reaction Al(C2H5)2(EtCp)* → Al(C2H5)(EtCp)* + C2H5* on Al/Co-terminated CoAl(110) | optB88-vdW//rev-vdW-DF2 (remark: the same calculation in rev-vdW-DF2 missed its lab check) | barrier height from the adsorbed reactant to the transition state 0.05 eV | TS energy vs. gas-phase reactant -2.78 eV
reaction Ir(acac)3* → Ir(CH3C(O)CC(CH3)O)(acac)2* + H* on Ir(111) precovered with 23.6 B per nm², 1.61 nm² cell, acac: acetylacetonate | optB88-vdW//rev-vdW-DF2 (remark: the same calculation in rev-vdW-DF2 missed its lab check on clean surfaces' barriers; the search may have missed a lower arrangement of the layer) | barrier height from the adsorbed reactant to the transition state 1.63 eV | TS energy vs. gas-phase reactant -0.22 eV
reaction SiCl₂N(CH₃)₂* → N(CH₃)₂* + SiCl₂* on Si-terminated IrSi(011) (axes b < a < c) | rev-vdW-DF2 (remark: this method missed its lab check) | barrier height from the adsorbed reactant to the transition state 0.49 eV
conversion of Ta(CH₃O)₂(NH)* to Ta(CH₃OH)(CH₃O)N* on N-terminated ε-TaN(10-11) | RPBE//rev-vdW-DF2 | barrier height from the adsorbed reactant to the transition state 1.90 eV